pristine ruthenium (0001) substrate, surface Ru atom (bonded to 9 Ru, and to S of the adsorbate; 0.1 Å above the adsorbate-free surface's top heavy atom) beside intact adsorbed COS, adsorbed at a surface density of 0.99 × 10¹⁴ per cm²; r²SCAN ΔSCF on r²SCAN+rVV10 geometries (remark: its lab check passed, but had no case like this; at best metastable, as a reacted form is lower); core-level Ru 3d5/2 binding energy (from the Fermi level, calibrated to one measured line): 279.70 eV; core-level Ru 3d5/2 binding-energy shift (relative to the substrate's own line): -0.29 eV; initial-state part of the Ru 3d5/2 shift (relative to the substrate's own line): -0.28 eV; final-state (screening) part of the Ru 3d5/2 shift (relative to the substrate's own line): -0.01 eV